| formula | system | theory | remark | result |
|---|---|---|---|---|
| NH overlayer on Mo(321) | 1.11 nm² cell | rev-vdW-DF2 | - | mean reaction energy per adsorbate for forming the adlayer from NH3(g) and H2(g), at 0.9 nm⁻² -1.36 eV; mean reaction energy per adsorbate for forming the adlayer from NH3(g) and H2(g), at 3.6 nm⁻² -1.36 eV; mean reaction energy per adsorbate for forming the adlayer from NH3(g) and H2(g), at 5.4 nm⁻² -1.30 eV; mean reaction energy per adsorbate for forming the adlayer from NH3(g) and H2(g), at 7.2 nm⁻² -1.25 eV; mean reaction energy per adsorbate for forming the adlayer from NH3(g) and H2(g), at 9.0 nm⁻² -1.23 eV; mean reaction energy per adsorbate for forming the adlayer from NH3(g) and H2(g), at 10.8 nm⁻² -1.13 eV |
| SiF2 on Ru/Si-terminated RuSi(110) (CsCl prototype) | - | RPBE//rev-vdW-DF2 | the same calculation in rev-vdW-DF2 missed its lab check | E_ads (negative if bound) -1.84 eV; formation energy taking HF(g), SiH4(g) and H2(g) as reference states -2.73 eV |
| amorphous InZnO_x (In/Zn = 1/1) | In atom (bonded to 6 O; 2.43 Å from the defect) at interstitial H (charge -1; as a hydroxyl; nearest metals Zn at 2.0 Å, In at 2.4 Å, In at 2.7 Å, In at 2.7 Å and In at 3.0 Å) | HSE06 on r²SCAN geometries | such values missed their lab check, which had only other elements; a learned potential made the glass; metals trap two of the electrons, and in HSE06 such forms are almost never as stable as charge +1 | ¹¹⁵In quadrupolar coupling constant C_Q -73 MHz |
| adsorbate-free Ir (111) facet | O atom (in Cl3MoO; bonded to Mo, and to Ir of the surface) of reacted MoOCl4 (split into Cl3MoO (on Ir) and Cl (on Ir)), coverage 0.98 per nm² | r²SCAN ΔSCF on r²SCAN+rVV10 geometries | its lab check passed, but had no case like this; other products may be lower | O 1s binding energy (referenced to the Fermi level, calibrated to one measured line) 530.14 eV |
| aqueous [Ge(OH)5]⁻ | trigonal bipyramidal, singlet | ωB97M-V/SMD//B3LYP-D4 with 12 explicit outer waters | - | mean total intrinsic atomic orbital (IAO) charge of the outer-shell waters -0.31 e |
| vacuum-separated HfO2 (110) slab containing 8 cation layers and constructed from the monoclinic structure (space group P21/c) | with 3 HCl taken up on each face per 38 Å² cell | r²SCAN+rVV10 | not checked against measurements; some molecules are loosely bound and turn easily; sensitive to the arrangement of H | mean bond length of Cl bound to 1 cation (at the face with the higher vacuum level) 2.49 Å; mean Bader charge of Cl bound to 1 cation (at the face with the higher vacuum level) -0.66 e; ⟨M–Cl⟩ bond length of 2-coordinated Cl at the higher-vacuum-level termination 2.56 Å; ⟨q_Bader⟩ of Cl bound to 2 cations at the higher-E_vac surface -0.67 e; ⟨M–O⟩ bond length of 3-coordinated O at the higher-vacuum-level termination 2.07 Å; ⟨q_Bader⟩ of O bound to 3 cations at the higher-E_vac surface -1.28 e |
| V_O+H complex in a-InZnO with In:Zn = 1:5 | mean over 6 sites with 4 Zn around the site | HSE06 | a learned potential made the glass; not checked against measurements | energy change per H on filling the vacancy from H2 gas (negative if energy is released), charge state 0 when empty and +1 when filled, EF = EC -0.84 eV; energy change per H on filling the vacancy from H2 gas (negative if energy is released), charge state +2 when empty and +1 when filled, EF = EC -0.37 eV |
| RuAl(110) with 1.0 F per nm² on its terrace | etch step *AlF + *F → AlF2(g) (the Al is an adatom, and takes F from the terrace), 1.00 nm² cell | rev-vdW-DF2//r²SCAN+rVV10 | not checked against measurements; its electronic state is in doubt; r2SCAN+rVV10's magnetism here may be an artefact | reaction energy excluding product desorption -0.46 eV |
| Er-substituted, oxygen-deficient TiO2 (α-PbO2 type, 2 Ti replaced and 1 O removed per 12 f.u.) | lowest arrangement found, stress-free, space group P1 | HSE06 on r²SCAN+rVV10 geometries | not checked against measurements; the α-PbO2-type cell is partly reconstructed; the α-PbO2-type cell's phonons weren't tested; 4f levels left out | calculated energy gap 4.3 eV |
| amorphous In-Ga-Zn oxide (In:Ga:Zn = 1:4:1) | Ga atom (bonded to 5 O; to 6 O without the defect; 3.82 Å from the defect) at an O vacancy holding one H (charge -1; as H on metal; the missing O was bonded to 3 Ga; nearest metals Ga at 1.8 Å, Ga at 2.0 Å, Ga at 2.3 Å, In at 2.8 Å and Ga at 2.9 Å) | HSE06 on r²SCAN geometries | such values missed their lab check; a learned potential made the glass; metals trap two of the electrons, and in HSE06 such forms are almost never as stable as charge +1; includes a lasting rearrangement of the glass | ⁷¹Ga QCC (C_Q) 10.2 MHz |
| 3R-MoS2 | molybdenum-site phosphorus, with the pure elements as reservoirs | HSE06 | a hybrid suits this metal reservoir poorly; not checked against measurements | defect formation energy E^f for a mid-gap Fermi level 5.11 eV; energetically most favorable charge state, Fermi level halfway between VBM and CBM -1 e; formation energy at the VBM for charge state 0 5.56 eV; formation energy at the VBM for charge state -1 5.77 eV |
| isolated neutral K–Cu diatomic system | lowest electronic state found, head-on collision, by centre-of-mass energy | scalar-relativistic ωB97M-V | not checked against measurements | minimum approach distance at an energy of 1000 eV 0.508 Å; minimum approach distance at an energy of 3000 eV 0.3385 Å |